First-principles data

compound & system & method & remark & absolute IR intensity A per cell (E-field perpendicular to the surface) [km/mol] \\
\hline
alpha-cristobalite SiO2 (101) surface carrying 4.9 × 10¹⁴ single silanols/cm² & band of the O-H stretch of OH bonded to Hf and Si (one mode per cell) at the reacting site after the step Hf-O-H* + SiH(NMe2)3 → Hf-O-SiH(NMe2)2* + HNMe2 (earlier: HfCl4 binds at O-H and loses Cl as HCl, then H2O replaces the grafted group's Cl with OH, releasing HCl (three times)), A_cell = 1.6 nm² & r²SCAN+rVV10 & not checked against measurements; the product may have lower forms & 8.2 \\
clean Mo(110) & band of the antisymmetric stretch of H bonded to Mo and Si (mixed with the symmetric stretch of H bonded to Mo and Si; one mode per cell) at the reacting site before the step SiH2* → SiH* + H* (earlier: SiH4 dissociates at its bond to H, then the fragment gives H to the face), A_cell = 1.1 nm² & PBEsol & not checked against measurements & 0.6 \\
a-InGaZnO4 (6.9 OH/nm²) & band of the Si-H stretch of SiH2 bonded to N and O (the lower in wavenumber of 2 such; one mode per cell) at the reacting site before the step O-SiH2(NEt2)* + H2O → O-SiH2(OH)* + HNEt2 (earlier: SiH2(NEt2)2 binds at O-H and loses NEt2 as HNEt2), A_cell = 1.2 nm² & rev-vdW-DF2 & not checked against measurements; one small patch, and a learned potential made the glass & 40 \\
β-Si3N4(0001) with 6.0 NH2 and 6.0 NH per nm² & band of the antisymmetric C-H stretch of CH3 bonded to O (4 modes per cell) at the reacting site after the step N-H* + Si(nPr)(OMe)3 → N-Si(nPr)(OMe)2* + MeOH, 1.5 nm² cell & PBEsol & not checked against measurements; the product may have lower forms & 11 \\
a-HfO2 (6.7 OH/nm²) & band of the Hf-O stretch of O bonded to two Hf (mixed with the Hf-O stretch of OH bonded to two Hf; one mode per cell) at the reacting site before the step O-H* + O-HfCl3* → (O)2HfCl2* + HCl (earlier: HfCl4 binds at O-H and loses Cl as HCl), A_cell = 1.2 nm² & rev-vdW-DF2 & not checked against measurements; one small patch, and a learned potential made the glass; less sure, as it couples to atoms that were held & 5.6 \\
hydroxylated (0001) surface of α-Al2O3 at a bridging OH coverage of 15.3 nm⁻² & band of the bend of OH bonded to two Al (mixed with the symmetric N-C stretch of CH3 bonded to N; rock of CH3 bonded to N; the higher in wavenumber of 2 such; one mode per cell) at the reacting site before the step O-H* + O-SiMe2(NMe2)* → (O)2SiMe2* + HNMe2 (earlier: SiMe2(NMe2)2 binds at O-H and loses NMe2 as HNMe2), A_cell = 1.4 nm² & rev-vdW-DF2 & not checked against measurements & 0.6 \\
Si(100)-(2×1), with one H on each dimer atom & band of the bend of SiH bonded to three Si (6 modes per cell) at the reacting site before the step Si-H* + Si(nPr)Cl3 → Si-Si(nPr)Cl2* + HCl, 1.2 nm² cell & r²SCAN+rVV10 & not checked against measurements & 0.7 \\
bare Ru(0001) & band of the Pt-C stretch of CH3 bonded to Pt (mixed with the skeletal bend at C bonded to three C and Pt; skeletal bend at CH bonded to two C, Pt and Ru; one mode per cell) at the reacting site after the step Pt(MeCp)Me3 → C9H15Pt* + H* (Pt(MeCp)Me3 dissociates at a C-H bond of the ring's methyl), 1.0 nm² cell & rev-vdW-DF2 & not checked against measurements; the product may have lower forms & 10 \\